First-principles data

Crystal	System	Functional	Remark	NQCC C_Q for ¹⁷O [MHz]	η (EFG)
amorphous oxide of In and Zn in the atomic ratio 2:1	O atom (neighbours Zn at 1.91 Å (which has 5 O), Zn at 1.92 Å (4 O), In at 2.24 Å (4 O); 3.1 Å from the defect) at an O vacancy (charge 0; the missing O was bonded to 3 In; nearest metals In at 1.3 Å, In at 1.7 Å, In at 3.4 Å, Zn at 3.5 Å and In at 3.5 Å)	r²SCAN	such values missed their lab check; a learned potential made the glass; the structure isn't a minimum in HSE06; it may ionize in a larger cell; includes a lasting rearrangement of the glass	2.56	0.33